Calculations on the second intermediate in the aqueous cleavage of the B-N bond of B(NH2)(OH)-NHB(NH2)2 (a cluster model of boron nitride) by HF (3 further explicit waters, etchant at 1 mol/L, associative path; at this point: adduct) with ωB97M-V/SMD//B3LYP-D4 yield a B-N Wiberg bond order (bond to the leaving group) of 0.65, an IAO partial charge of the central B of 0.94 e, a partial charge on the leaving nitrogen from intrinsic atomic orbital analysis of -0.76 e and a Wiberg bond order of the new B–F bond of 0.73.